DFT results

ωB97M-V/C-PCM//B3LYP-D4 predicts that the aqueous cleavage of the Si-N bond of Si(NH2)F2-N(SiH3)2 (a cluster model of silicon nitride) by water (3 further explicit waters, in pure water, associative path) (remark: this method missed its lab check) has a relative free energy ΔG of the adduct INT3 at 25 °C with the separated reactants as reference of -3.1 kJ mol⁻¹, a Gibbs free energy change at 25 °C from the separated reactants to transition state 4 (in which 3 H transfers occur) of 37.0 kJ mol⁻¹, a ΔG(separated reactants → adduct Int4) at 25 °C of -23.3 kJ mol⁻¹, a ΔG(TS5, Si-N breaking) at 25 °C relative to separated reactants of -14.3 kJ mol⁻¹ and a free energy of the product complex with respect to the isolated reactants at 25 °C of -55.1 kJ mol⁻¹. ωB97M-V//ωB97X-D3(BJ) predicts that gaseous Mo(NtBu)F2 (name: (tert-butylimido)difluoromolybdenum) (remark: the singlet is spin-contaminated, so the true gap may differ much) has a singlet–triplet splitting ΔEST (singlet minus triplet, no ZPE) of 0.16 eV. r2SCAN-D4//ωB97X-D3(BJ) gives the gas-phase ion-pair formation e⁻ + CF3OCF=CF2 → CF3O⁻ + C2F3⁺ + e⁻ (parent molecule: perfluoro(methyl vinyl ether)) (remark: not checked against measurements; a ground state's spin is unsure) a 0 K thermochemical limit for the reaction of 9.82 eV. r2SCAN+rVV10 predicts that orthorhombic Pbcn Hf₀.₇₅Zr₀.₂₅O₂ (zero pressure, one Hf₂₄Zr₈O₆₄ SQS) has a theoretical VBM–CBM gap of 5.22 eV. LAK on r2SCAN geometries predicts that a Zn atom (bonded to 4 O at 1.91 to 2.10 Å) in amorphous InGaZnO_x (In/Ga/Zn molar ratio 5/1/6) (quenched, defect-free, sample ID 4) (remark: such values missed their lab check; a learned potential made the glass) has a C_Q(⁶⁷Zn) of -22.1 MHz. HSE06 hybrid DFT gives a carbon–magnesium defect pair (C_Si–Mg_Si) in α-quartz silicon(IV) oxide (P3₂21) (charge -1, spin 1/2, about C1 symmetry, nucleus: Si with 4 O at 1.60 to 1.66 Å, 1.66 Å from the atom with the most spin) a Voronoi spin population of the atom of -0.003 electrons, an atomic s spin population ρs (PAW sphere) of -0.004 electrons, a local p-channel spin population (PAW-sphere projection) of -0.008 electrons and an atomic d spin population ρd (PAW sphere) of 0.003 electrons. RPBE on r2SCAN geometries gives the coherent twin boundary on (112) in Mo (Im-3m) (under 3% tensile strain along the plane's normal, counting the work against that constant stress) (remark: not checked against measurements) a planar fault energy of 455 mJ/m². r2SCAN + Boltzmann transport with a constant mean free path predicts that Mg₂TiIr₅B₂ (P4/mbm) (r2SCAN-relaxed structure) (remark: this method missed its lab check; the mean Hall coefficient's sign depends on the scattering that is assumed; so anisotropic that a polycrystal's value can lie far from the mean) has a weak-field ordinary Hall coefficient at 295 K with the magnetic field along the a axis of 5.88 ×10⁻¹⁰ m³/C, an ordinary part of the weak-field Hall coefficient at 295 K for H//c (RH < 0 if electron-like) of -5.99 ×10⁻¹⁰ m³/C and an ordinary RH at 295 K (low-field limit, directional average, negative if electron-like) of 1.93 ×10⁻¹⁰ m³/C. r2SCAN+rVV10 gives pyridine adsorbed on a free monolayer of WSe2 (not dissociated, surface concentration 0.66E14 cm-2) (remark: not checked against measurements) a ΔE_ads (negative means binding) of -0.46 eV. binary-encounter-Bethe (BEB) theory on Hartree-Fock orbitals with an ωB97M-V threshold predicts that gaseous SiMe2(SMe) (name: (methanethiolato)dimethylsilicon) (remark: not checked against measurements) has a total cross section for ionization by electron impact at 8 eV of 0.221 Å², a total cross section for ionization by electron impact at 10 eV of 0.687 Å², a total cross section for ionization by electron impact at 12 eV of 1.49 Å², a total cross section for ionization by electron impact at 15 eV of 3.14 Å², a total cross section for ionization by electron impact at 20 eV of 6.85 Å² and a total cross section for ionization by electron impact at 30 eV of 11.9 Å². optB88-vdW//r2SCAN+rVV10 predicts that the reaction iPrOH → OiPr* + H* (by O-H scission; iPrOH = isopropanol) on bare Ru(0001) (1.01 nm² cell) (remark: r2SCAN+rVV10 missed its lab check on barriers) has an ETS − EIS, with the adsorbed state as initial state (IS) of 0.76 eV and an ETS − E(separated reactants) of -0.18 eV. RPBE on rescaled PBEsol geometries gives the B step edge (close-packed, triangular microfacet) on the (111) face of CoSi₂ (cobalt disilicide) (cubic fluorite, unreconstructed, terrace termination: full Si-Co-Si layer, step height: one layer, vicinal plane: (553), terrace width: 14.1 Å, edge: second lowest in PBEsol energy at midpoint μ, least coordinated edge atom: Si (CN 4), Si excess over bulk and terraces: 1 per period) (remark: rough, as it depends on the slab's thickness; such dipoles came out smaller than the few measured ones) an electric dipole moment of one repeat length of step (positive for work function change ΔΦ < 0) of 0.001 D. rev-vdW-DF2 gives Mo/N-terminated β-Mo₂N(001) with adsorbed CH₂NCH₂ (remark: the program warned about an electronic state) a minimum adsorbate–surface C–Mo distance of 2.21 Å, a minimum adsorbate–surface N–Mo distance of 2.15 Å, a minimum adsorbate–surface H–Mo distance of 2.07 Å, a longest C–H bond in the adsorbed species of 1.15 Å and a longest C–N bond in the adsorbed species of 1.44 Å. HSE06 hybrid DFT predicts that a-Al₂O₃/a-InGaZn₄O₇ interface with a nearby oxygen vacancy (d = 3.9 Å from interface 2 into a-Al₂O₃, local coordination 4 × Al) (remark: one site in one model; a nearby site is lower; a lower state of another sort isn't counted; a lower structure may be missing; this method missed its lab check) has an effective correlation energy U_eff at charge state +1 of -0.65 eV. r2SCAN+rVV10 gives the reaction O-ZnEt* + N2O → O-Zn(OEt)* + N2 (oxidant's insertion; following O-H* + ZnEt2 → O-ZnEt* + C2H6; the grafted Zn is bonded to one O and one OH of the surface) on hexagonal wurtzite ZnO(0001) surface hydroxylated with 5.6 bridge-bonded OH per nm² (lateral cell area of 1.08 nm²) (remark: not checked against measurements; the polar slab has an unscreened field) a reactant adsorption energy (negative if bound) of -0.38 eV, a reaction energy from separated reactants to separated products of -2.72 eV, a product-complex energy relative to the separated reactants (products adsorbed, not yet desorbed) of -2.91 eV and an energy cost of desorbing the gaseous product from the surface of 0.20 eV. GGA-PBEsol gives O solute at the CSL-matched Cu(111)‖Ru(0001) interface (1 solute per 0.72 nm², 13:12 surface unit cell match, twist angle 16.1°, Ru strain -2.7% and -2.7%) (remark: not checked against measurements; an idealized interface, with no sites tried inside the Ru) a solute trapping energy at the most stable trap site relative to an interstitial site in bulk Cu, negative if trapped of -0.91 eV. LAK predicts that Mo3CoB3 (Cmcm) (r2SCAN structure, axes a < b < c) has a ballistic-limit conductance per cross-sectional area, current crossing the (001) plane of 0.528 ×10¹⁵ S/m², a ballistic-limit conductance per cross-sectional area, current crossing the (100) plane of 0.508 ×10¹⁵ S/m², a ballistic-limit conductance per cross-sectional area, current crossing the (010) plane of 0.379 ×10¹⁵ S/m², a ballistic-limit conductance per cross-sectional area, current crossing the (110) plane of 0.500 ×10¹⁵ S/m², a ballistic-limit conductance per cross-sectional area, current crossing the (101) plane of 0.511 ×10¹⁵ S/m² and a ballistic-limit conductance per cross-sectional area, current crossing the (011) plane of 0.457 ×10¹⁵ S/m². ωB97X-D3(BJ) gives the gas-phase oxygen transfer Ru(C2H5)Cp(CO) + N2O → RuO(C2H5)Cp(CO) + N2 a r_Ru–O (new bond in product 1) of 1.78 Å, a Mayer bond order (MBO) of the newly formed Ru–O bond in the first product of 1.49 and a Hirshfeld atomic charge of ruthenium in product 1 of 0.46 e. ωB97M-V//ωB97X-D3(BJ) predicts that the gas-phase EI fragmentation pathway FeI₂(CO)₄ + e⁻ → FeI(CO)₄ + I⁺ + 2e⁻ (remark: not checked against measurements; includes a large, rough spin-orbit shift) has a 0 K thermochemical limit for the reaction of 12.04 eV. r2SCAN meta-GGA gives polar orthorhombic (Pca21) HfO₂ with Lu on 12.5% of the cation sites and compensating vacancies on 3.12% of the O sites (fully relaxed (zero stress), one Hf₂₈Lu₄O₆₂ SQS realization, single ferroelectric domain, Voigt axes 1 ∥ long lattice vector and 3 ∥ P counted from fluorite) (remark: not checked against measurements) a piezoelectric coefficient e33 of -0.60 C m⁻², a piezoelectric coefficient e31 of -0.52 C m⁻², a piezoelectric coefficient e32 of -1.01 C m⁻², a piezoelectric coefficient e15 of 0.10 C m⁻² and a piezoelectric coefficient e24 of 0.64 C m⁻². r2SCAN-D4//ωB97X-D3(BJ) predicts that the gas-phase dissociative electron attachment e⁻ + NiCl2(cod) → NiCl(cod) + Cl⁻ (cod: 1,5-cyclooctadiene) (remark: not checked against measurements) has a 0 K thermochemical limit for the reaction of -0.91 eV. r2SCAN meta-GGA predicts that an O atom (bonded to 1 Ga and 2 Zn; 3.27 Å from the defect) at an O vacancy holding one H (charge -1; as H on metal; the missing O was bonded to 1 In, 1 Ga and 1 Zn; nearest metals Zn at 1.5 Å, Ga at 1.6 Å, In at 2.4 Å, Ga at 3.1 Å and Zn at 3.3 Å) in amorphous InGaZnO_x (In/Ga/Zn molar ratio 1/3/2) (remark: such values missed their lab check; a learned potential made the glass; the structure isn't a minimum in HSE06; metals trap two of the electrons, and in HSE06 such forms are almost never as stable as charge +1; the sign means little, as η is near 1) has a ¹⁷O quadrupolar coupling constant C_Q of -3.52 MHz and an asymmetry ηQ of the quadrupole coupling tensor of 1. BEEF-vdW on rescaled rev-vdW-DF2 geometries predicts that Co/Si-terminated CoSi(100) with one Si atom in the outermost plane replaced by B (remark: the same calculation in rev-vdW-DF2 missed its lab check on pure metals; the clean slab may be magnetic) has a reaction energy of B-for-Si substitution by BH₃ gas, with 3/2 H₂(g) and solid Si as by-products of 0.44 eV. r2SCAN+rVV10 predicts that a full inhibitor layer of FC6H4NH2 (bound by FC6H4NH2 + OH* → C6H5NF* + H2O) on amorphous Al₂O₃ surface bearing 7.2 OH groups per nm² (grafting density 3.6 molecules/nm², 1.11 nm² simulation cell) (remark: one patch of a glass that a learned potential made; the full layer is unfavourable at 200 °C and 100 Pa; the slab has a lower form) has a widest opening diameter with the most weakly bound molecule removed of 3.0 Å. a collision-limit estimate on PBE0-D3(BJ) predicts that the gas-phase reaction SeMeEt → SeMe + Et (remark: not checked against measurements) has a log10 k∞ (s⁻¹), upper bound, 200 °C of -8.7, a log10 k∞ (s⁻¹), upper bound, 300 °C of -3.9 and a log10 k∞ (s⁻¹), upper bound, 400 °C of -0.5. r2SCAN+rVV10//rev-vdW-DF2 predicts that a MeCp adlayer on the Ir(111) surface (lateral cell area: 1.03 nm²) (remark: not checked against measurements) has an E_f per adsorbate at 1.0 nm⁻² (average, referenced to CH₄(g) and H₂(g)) of 4.54 eV, an E_f per adsorbate at 1.9 nm⁻² (average, referenced to CH₄(g) and H₂(g)) of 4.74 eV and an E_f per adsorbate at 2.9 nm⁻² (average, referenced to CH₄(g) and H₂(g)) of 5.07 eV. r2SCAN + transition-state theory with r2SCAN vibrations gives CaSi₂ (calcium disilicide) (R3̄m) (Si-rich by 0.2 at.%) (remark: this method missed its lab check on diffusion in compounds; a lower path may exist) an activation energy for net-transport (non-tracer) diffusion of Si along the c axis at 300 °C of 4.71 eV, a log₁₀ of the c-axis Si diffusivity for net mass transport (not the tracer diffusivity) in cm²/s at 100 °C of -62.6, a log₁₀ of the c-axis Si diffusivity for net mass transport (not the tracer diffusivity) in cm²/s at 300 °C of -40.3, a log₁₀ of the c-axis Si diffusivity for net mass transport (not the tracer diffusivity) in cm²/s at 400 °C of -34.2, a pre-exponential factor of the net-transport (non-tracer) diffusion coefficient of Si along the c axis of 10 cm²/s and a Va of D_Si parallel to the c-axis (net-transport diffusivity, not tracer) of 2.26 atomic volumes. r2SCAN meta-GGA predicts that an O atom (bonded to 1 In and 3 Zn; 2.69 Å from the defect) at an O vacancy holding two H (charge +2; as one H on metal and a hydroxyl; the missing O was bonded to 2 In, 1 Ga and 1 Zn; nearest metals Ga at 1.7 Å, Zn at 2.2 Å, In at 2.3 Å, In at 2.3 Å and In at 3.7 Å) in a-InGaZnO₄ (cooling rate 270 K/ps) (remark: not checked against measurements; a learned potential made the glass; without the cell's charged background, about 0.2 eV higher per unit of positive charge; with the core hole its sign may differ) has an O 1s binding energy shift without final-state effects, relative to the O average in the defect-free film of 0.85 eV and a ΔEB(O 1s, initial state) with respect to the same site in the defect-free cell of 0.58 eV. scalar-relativistic r2SCAN gives the selenium–cesium neutral-atom pair in isolation (lowest electronic state obtained, classical binary collision, repulsive part of the potential only, selenium on cesium at rest, incident energy in the lab frame) (remark: not checked against measurements) a Sn at 159 eV of 406 eV Å², a Sn at 478 eV of 743 eV Å², a Sn at 1594 eV of 1340 eV Å² and a Sn at 4783 eV of 2100 eV Å². HSE06 on r2SCAN geometries predicts that an O atom (bonded to 2 In, 1 Ga and 1 Zn; 3.46 Å from the defect) at an O vacancy (charge +2; the missing O was bonded to 1 In and 2 Ga; nearest metals In at 2.2 Å, Ga at 2.7 Å, Ga at 2.8 Å, In at 3.3 Å and Ga at 3.5 Å) in amorphous In-Ga-Zn oxide (In:Ga:Zn = 1:4:1) (remark: such values missed their lab check; a learned potential made the glass) has a ¹⁷O quadrupolar coupling constant C_Q of -4.01 MHz. ωB97X-D3(BJ) predicts that the gas-phase reaction HfCpCl3 + HOSiH2OSiH2OH → Hf(OSiH2OSiH2OH)Cl3 + CpH (second reactant: a molecular model of a pair of neighbouring silanols; surface modeled: silica) (remark: the new group bends back onto the metal, which a surface may not allow) has a r_Hf–O (new bond in product 1) of 1.93 Å, a Mayer bond order (MBO) of the newly formed Hf–O bond in the first product of 1.04, a r_H–O (new bond in product 1) of 0.97 Å, a Mayer bond order (MBO) of the newly formed H–O bond in the first product of 0.90 and a Hirshfeld atomic charge of hafnium in product 1 of 0.69 e. ωB97M-V/SMD//B3LYP-D4 gives the hydrolysis of the Si-Si bond in SiH₂(OH)-SiF₃ (a cluster model of silicon) in aqueous solution (3 additional explicit water molecules, pure water, associative mechanism) (remark: this method missed its lab check) an electronic energy of the fourth transition state relative to the separated reactants (2 H transfers) of -6.7 kJ/mol and an electronic energy of the post-reaction complex with respect to the separated reactants of -146.6 kJ mol⁻¹.